Computed values

Zr<sub>2</sub>TiS<sub>3</sub>Cl<sub>3</sub> (space group Pmmn, no. 59); r2SCAN+rVV10; magnetic moment per atom 0.00 μB/atom
NaBaCaGaS<sub>4</sub> (space group I-4, no. 82); r²SCAN; magnetic moment per atom 0.00 μB/atom
TlBiS<sub>4</sub> (space group Pcca, no. 54); r2SCAN+rVV10; magnetic moment per atom 0.00 μB/atom
Pd<sub>6</sub>Ga<sub>2</sub>O<sub>9</sub> (space group F222, no. 22); r²SCAN; magnetic moment per atom 0.00 μB/atom
gallium(III) selenide (Ga<sub>2</sub>Se<sub>3</sub>) (space group C2/m, no. 12); HSE06; magnetic moment per atom 0.00 μB/atom
Cu2ZnGaSi2P3S3 (space group P2); r2SCAN+rVV10; magnetic moment per atom 0.00 μB/atom
Li<sub>3</sub>AuZnAlAs<sub>3</sub> (space group C222<sub>1</sub>, no. 20); r²SCAN; magnetic moment per atom 0.00 μB/atom
ThPt15In2Sn2 (space group R-3m); r²SCAN; magnetic moment per atom 0.00 μB/atom
Cu2MgGeTe4 (space group I-42m); r²SCAN; magnetic moment per atom 0.00 μB/atom
Li<sub>3</sub>SrC<sub>16</sub>(BO<sub>3</sub>) (space group P-6m2, no. 187); r²SCAN; magnetic moment per atom 0.00 μB/atom
ordered ScTa<sub>0.1</sub>Nb<sub>0.9</sub>O<sub>4</sub> (space group P2, no. 3); r²SCAN; magnetic moment per atom 0.00 μB/atom
Cs<sub>2</sub>HgSiTe<sub>4</sub> (space group I-42m, no. 121); r2SCAN+rVV10; magnetic moment per atom 0.00 μB/atom
KSr<sub>3</sub>Ta<sub>4</sub>O<sub>12</sub> (space group Im-3, no. 204); r²SCAN; magnetic moment per atom 0.00 μB/atom
Hg<sub>2</sub>SiSe<sub>4</sub> (space group Pc, no. 7); r2SCAN+rVV10; magnetic moment per atom 0.00 μB/atom
GaMoF<sub>6</sub> (space group R-3, no. 148); r2SCAN+U+rVV10 (remark: the magnetic order is undecided); magnetic moment per atom 0.00 μB/atom
Sc<sub>3</sub>As<sub>2</sub>Te (space group P6<sub>3</sub>/mmc, no. 194); r²SCAN; magnetic moment per atom 0.00 μB/atom